Simulation summary

Calculations on a surface Si atom (bonded to 3 O, and to N of the adsorbate; 1.4 Å below the adsorbate-free surface's top heavy atom) beside reacted Mo(NMe2)4 (split into C6H18MoN3 (on O) and C2H6N (on Si)) on dried amorphous SiO₂ surface with strained, exposed Si and a free OH density of 1.4 nm⁻² (adsorption density 0.69 nm⁻²) with PBEsol ΔSCF on r²SCAN+rVV10 geometries (remark: its lab check passed, but had no case like this; one small patch, and a learned potential made the glass; the surface is metastable, as it has a lower form; other products may be lower; less sure, as electrons probably drifted into a level that the hole pulls down) yield a Si 2p3/2 BE (vs. E_vac of the adsorbate-free surface, one-point calibration to experiment) of 107.91 eV and a binding energy offset of the silicon 2p3/2 photoemission peak from the substrate's own peak of -0.66 eV.